First-principles data

With MACE-MPA-0+D3(BJ) (machine-learned potential), we obtain for InAlO3 (R-3) a shear modulus (Hill average) of 91.37 GPa, a Young's modulus (Hill average) of 237.4 GPa, an elastic constant C11 of 340.7 GPa, an elastic constant C12 of 145.4 GPa, an elastic constant C13 of 118.3 GPa and an elastic constant C33 of 329.2 GPa.

Calculations on ordered Ge$_{0.2}$Si$_{0.8}$C (P3m1) with PET-OMat-S (machine-learned potential) yield a shear modulus (Hill average) of 174.7 GPa, a Young's modulus (Hill average) of 405.8 GPa, an elastic constant C11 of 460.4 GPa, an elastic constant C12 of 90.51 GPa, an elastic constant C13 of 48.33 GPa and an elastic constant C33 of 503.4 GPa.

Calculations on SnHfSe$_{4}$ (P$\bar{3}$m1) with PBE+D3(BJ) yield a shear modulus (Hill average) of 22.26 GPa, a Young's modulus (Hill average) of 55.14 GPa, an elastic constant C11 of 113.3 GPa, an elastic constant C12 of 26.03 GPa and an elastic constant C13 of 11.29 GPa.

Calculations on CuAgMg (Imma) with PET-MAD-S 1.6 (machine-learned potential) yield a shear modulus (Hill average) of 38.69 GPa, a Young's modulus (Hill average) of 100.5 GPa, a Poisson's ratio (Hill average) of 0.299, a longitudinal speed of sound in a polycrystal of 4.544 km/s, a transverse speed of sound in a polycrystal of 2.431 km/s and an elastic Debye temperature of 317.2 K.

With DFT-PBE, we obtain for TaTe$_{4}$ (P4/mcc) a shear modulus (Hill average) of 18.71 GPa, a Young's modulus (Hill average) of 46.86 GPa, an elastic constant C11 of 61.33 GPa, an elastic constant C12 of 20.51 GPa, an elastic constant C13 of 8.60 GPa and an elastic constant C33 of 86.43 GPa.

With MACE-MPA-0 (machine-learned potential), we obtain for GaCuNiTi (P4mm) a shear modulus (Hill average) of 33.16 GPa, a Young's modulus (Hill average) of 91.29 GPa, an elastic constant C11 of 134.3 GPa, an elastic constant C12 of 120.6 GPa, an elastic constant C13 of 105.4 GPa and an elastic constant C33 of 181.3 GPa.

Calculations on Bi$_{4}$MnCrEu$_{2}$ (Imm2) with PET-OMat-S (machine-learned potential) yield a shear modulus (Hill average) of 22.69 GPa, a Young's modulus (Hill average) of 55.32 GPa, a Poisson's ratio (Hill average) of 0.219, a longitudinal speed of sound in a polycrystal of 2.657 km/s, a transverse speed of sound in a polycrystal of 1.594 km/s and an elastic Debye temperature of 170.9 K.

As measured, TiCaO3 (perovskite, Pnma) has a shear modulus of 104 GPa (isotropic aggregate) and a Poisson's ratio of 0.25. Calculations on cubic TiCaO$_{3}$ (Pm$\bar{3}$m) with PET-MAD-S 1.6 (machine-learned potential) yield a shear modulus (Hill average) of 113.8 GPa, a Young's modulus (Hill average) of 284.2 GPa, an elastic constant C11 of 363.1 GPa, an elastic constant C12 of 101.4 GPa, an elastic constant C44 of 103.7 GPa and a Poisson's ratio (Hill average) of 0.249.

With SevenNet-l3i5 (machine-learned potential), we obtain for GeTi$_{2}$SnO$_{6}$ (Fm$\bar{3}$m) a shear modulus (Hill average) of 87.44 GPa, a Young's modulus (Hill average) of 228.1 GPa, an elastic constant C11 of 340.1 GPa, an elastic constant C12 of 121.7 GPa and an elastic constant C44 of 75.35 GPa.

Calculations on Cu2InAlO4 (P-3m1) with MACE-MPA-0 (machine-learned potential) yield a shear modulus (Hill average) of 42.74 GPa, a Young's modulus (Hill average) of 115.5 GPa, an elastic constant C11 of 172.8 GPa, an elastic constant C12 of 81.47 GPa, an elastic constant C13 of 87.90 GPa and an elastic constant C33 of 378.4 GPa.

Calculations on Co$_{3}$Nb$_{3}$Ge$_{2}$Si (P$\bar{6}$2m) with PET-OMat-S (machine-learned potential) yield a shear modulus (Hill average) of 86.24 GPa, a Young's modulus (Hill average) of 224.4 GPa, an elastic constant C11 of 283.5 GPa, an elastic constant C12 of 121.4 GPa, an elastic constant C13 of 155.7 GPa and an elastic constant C33 of 261.4 GPa.

Calculations on MgScGaO4 (R3m) with MACE-MPA-0+D3(BJ) (machine-learned potential) yield a shear modulus (Hill average) of 64.60 GPa, a Young's modulus (Hill average) of 170.9 GPa, an elastic constant C11 of 253.6 GPa, an elastic constant C12 of 134.5 GPa, an elastic constant C13 of 109.7 GPa and an elastic constant C33 of 237.7 GPa.

With PET-OMat-S+D3(BJ) (machine-learned potential), we obtain for Ga$_{3}$P$_{2}$As (Imm2) (on the lattice of In3P2As) a shear modulus (Hill average) of 34.15 GPa, a Young's modulus (Hill average) of 64.88 GPa, a Poisson's ratio (Hill average) of -0.050, a longitudinal speed of sound in a polycrystal of 4.250 km/s, a transverse speed of sound in a polycrystal of 3.075 km/s and an elastic Debye temperature of 331.7 K.

With PET-OMat-S (machine-learned potential), we obtain for Ni$_{2}$PtMn (Pmmm) a shear modulus (Hill average) of 75.39 GPa, a Young's modulus (Hill average) of 196.0 GPa, a Poisson's ratio (Hill average) of 0.300, a longitudinal speed of sound in a polycrystal of 4.688 km/s, a transverse speed of sound in a polycrystal of 2.506 km/s and an elastic Debye temperature of 357.1 K.

With CHGNet 0.3.0 (machine-learned potential), we obtain for CoSrCO$_{2}$ (P4/mmm) a shear modulus (Hill average) of 54.95 GPa, a Young's modulus (Hill average) of 146.5 GPa, an elastic constant C11 of 220.1 GPa, an elastic constant C12 of 86.51 GPa, an elastic constant C13 of 73.27 GPa and an elastic constant C33 of 473.0 GPa.

Calculations on Ni$_{2}$AuSbO$_{4}$ (P2/m) with MACE-MPA-0 (machine-learned potential) yield a shear modulus (Hill average) of 36.88 GPa and a Young's modulus (Hill average) of 99.56 GPa.

With MACE-MPA-0 (machine-learned potential), we obtain for Bi$_{2}$Co$_{2}$Cu$_{3}$Ag (R3m) a shear modulus (Hill average) of 18.19 GPa, a Young's modulus (Hill average) of 49.86 GPa, an elastic constant C11 of 107.8 GPa, an elastic constant C12 of 69.93 GPa, an elastic constant C13 of 43.33 GPa and an elastic constant C33 of 72.60 GPa.

Calculations on CrNbCN (R3m) with PET-OMat-S (machine-learned potential) yield a shear modulus (Hill average) of 71.33 GPa, a Young's modulus (Hill average) of 195.8 GPa, an elastic constant C11 of 461.1 GPa, an elastic constant C12 of 187.3 GPa, an elastic constant C13 of 165.6 GPa and an elastic constant C33 of 363.4 GPa.

With PBE+D3(BJ), we obtain for InS (P6$_{3}$/mmc) a shear modulus (Hill average) of 16.24 GPa, a Young's modulus (Hill average) of 41.45 GPa, an elastic constant C11 of 74.28 GPa, an elastic constant C12 of 25.48 GPa and an elastic constant C13 of 14.36 GPa.

Calculations on Mg2SSe (P-4m2) with r2SCAN+D3(BJ) yield a shear modulus (Hill average) of 19.28 GPa, a Young's modulus (Hill average) of 52.03 GPa, an elastic constant C11 of 90.91 GPa, an elastic constant C12 of 32.24 GPa and an elastic constant C13 of 50.67 GPa.

In experiments on Si (Fd-3m), the shear modulus is 64.1 GPa, the Young's modulus is 162 GPa, the C11 is 165.8 GPa (cubic, 298 K), the C12 is 63.9 GPa (diamond, single crystal, pure) and the C44 is 79.2 GPa (diamond, single crystal). With DFT-PBEsol, we obtain for c-Si a shear modulus (Hill average) of 61.58 GPa, a Young's modulus (Hill average) of 151.6 GPa, an elastic constant C11 of 156.7 GPa, an elastic constant C12 of 62.40 GPa and an elastic constant C44 of 73.62 GPa.

Experiment gives unstrained PbTiO3 (P4mm) a Young's modulus of 81 GPa (298 K). Experiment gives unstrained PbTiO3 (cubic paraelectric, Pm-3m) a C11 of 234 GPa (783 K) and a C44 of 62 GPa (783 K). Calculations on PbTiO3 (Pm-3m) (on the lattice of PbZrO3) with DFT-PBE yield a shear modulus (Hill average) of 49.66 GPa, a Young's modulus (Hill average) of 122.5 GPa, an elastic constant C11 of 113.0 GPa, an elastic constant C12 of 58.06 GPa and an elastic constant C44 of 73.75 GPa.

With DFT-PBEsol, we obtain for Sc3AlN4 (P4/mmm) a shear modulus (Hill average) of 166.7 GPa, a Young's modulus (Hill average) of 397.9 GPa, an elastic constant C11 of 442.0 GPa, an elastic constant C12 of 78.68 GPa, an elastic constant C13 of 121.8 GPa and an elastic constant C33 of 418.6 GPa.

Calculations on NbTaNa$_{2}$O$_{6}$ (R3) with DFT-PBEsol yield a shear modulus (Hill average) of 66.20 GPa, a Young's modulus (Hill average) of 169.4 GPa, an elastic constant C11 of 236.4 GPa, an elastic constant C12 of 74.16 GPa and an elastic constant C13 of 77.34 GPa.